Ti5Sn17Sb2O48 (C2) was studied in r2SCANh, where its calculated band gap equals 0.5 eV.
TiTa2C3 (P-3m1) was studied in r²SCAN, where its magnetic moment equals 0.0 μB/atom.